{"formula": "Ni substituting for Ti at the coincidence interface of C54 TiSi2(001) with two sheets of graphene", "case": "most stable site, one solute atom per 0.59 nm², matched at 1:4 surface cells, rotated by 0.1°, graphene strained by -2.8% and -3.4%, with a the shortest axis and c the longest", "xc": "r²SCAN+rVV10", "remark": "an idealized interface, with no sites tried inside the graphene", "shortest Ni-Si distance from the solute [Å]": 2.26, "shortest Ni-Ti distance from the solute [Å]": 2.94, "Bader charge of the Ni solute [e]": -0.45, "Voronoi volume of the Ni solute [Å³]": 14.7}